DFT results

compound, space group, theory, shear modulus [GPa], Young's modulus [GPa]
Ni2Pa3B2N3, I4/mmm, r²SCAN, 119, 305
Rb2AgTaS4, Fddd, r2SCAN+rVV10, 10, 25
Ti3InB, Pm-3m, r²SCAN, 101, 241
MgPd₂Si, Cmcm, r²SCAN, 50, 133
Y₃InTe₂, C2/m, r2SCAN+rVV10, 30, 77
YScO3, Ibca, r²SCAN, 74, 192
ZnBeO₂, Pna2₁, r²SCAN, 87, 224
ZnTa2O6, P42/mnm, r²SCAN, 91, 237
HfCuAu, I4mm, r²SCAN, 43, 117
half-Heusler TiPdSn, -, r2SCAN+rVV10, 54, 144
Hf₂MoO₆, P1̄, r2SCAN+U, 115, 297
Cs₂AgTaS₄, Fddd, r2SCAN+rVV10, 8, 20
Li2ErCuBr6, C2, GGA-PBEsol, 6, 16
Ag₂MgSiSeS₃, Cm, r²SCAN, 17, 47
five-layer Aurivillius Sr₂Bi₄Ti₅O₁₈, Aea2, r2SCAN+rVV10, 66, 163
Ba₁₁Cd₈Bi₁₄, C2/m, r²SCAN, 15, 39